First-principles data

compound  symmetry  system  functional  remark  result
Ta2Sn  I4/mmm  Ti substituting for Ta, 1 in 18  r2SCAN  -  ΔE_sub -0.54 eV
TiSnPt2Se8  P-1  Cl substituting for Se (site 4 of 4), 1 in 16  HSE12s  -  density of states within about 0.4 eV of the Fermi energy 0.128 states/eV per atom
tetragonal Sc₅Al₃N₈  P4mm  neutral Sc monovacancy (site 3 of 4), 32-atom supercell  rSCAN  doubtful  total spin moment ms of the cell 0.333 μ_B; largest atomic spin magnetic moment 0.360 μ_B
Ge2SeTe  Cm  (010) surface, 10.1 Å film  PBEsol  -  γ_surf 0.40 J/m²
trigonal MgCuAs  P3m1  neutral As monovacancy (next to 6 Cu and 1 Mg), 54-site supercell, all Δμ = 0 relative to the elemental phases  TM  doubtful: it includes the strain energy of another functional's geometry  formation energy 2.17 eV
hexagonal Zr₂Ge(101̄0)  P6̄2m  6.4 Å thin film  r2SCAN  -  γ_surf 2.03 J/m²
monoclinic Pb₄Cd₂Se₃Te₃  Cm  Ga substitutional on Pb (site 2 of 4), 1 in every 12 substituted  LDA  -  calculated highest occupied to lowest unoccupied eigenvalue gap 0.000 eV
Fe5Al3B2  P4/mbm  -  MS-PBEl  -  density of states within about 0.4 eV of the Fermi energy 0.550 states/eV per atom; spin polarization near the Fermi level -50.52 %; largest atomic spin magnetic moment 1.383 μ_B
NbReS2Te2  Imm2  (110) surface, 10.2 Å film  PBEsol  -  mean nearest-neighbor separation 2.465 Å; geometric slab thickness excluding atomic radii 9.366 Å; shortest interatomic distance 2.297 Å
orthorhombic SrMgGe(100)  Pnma  7.8 Å thin film  HSE06  -  E_vac − E_CBM 3.27 eV
monoclinic Sn₄Hg₂Se₂STe₃  Pm  -  GW (G0W0@r2SCAN)  -  E_onset (α = 10 μm⁻¹) 1.404 eV; reflectance at 589 nm 51.49 %; refractive index at 589 nm 4.218; k at 589 nm 2.749; refractive index at 193 nm 1.303; k at 193 nm 1.659
orthorhombic MgZn₂Te₃  Cmc2₁  neutral Zn on the Mg site, 24-site supercell, all Δμ = 0 relative to the elemental phases  SevenNet-l3i5 (machine-learned potential)  -  formation energy 0.82 eV